Simulation summary

SrGa2Si2 (space group P-3m1), (11-20) surface, 8.4 Å film / r²SCAN / EA 3.24 eV